DFT results

- AlBN2 in R3m, at 6 GPa: DFT-r2SCAN change in cell volume -2.167 %